First-principles data

RhIr₂Sn₄ in R3̄m was studied in r2SCAN meta-GGA, where its interband part of Im ε(ω) at a photon energy of 3 eV equals 14 and its interband part of Im ε(ω) at a photon energy of 5 eV equals 10.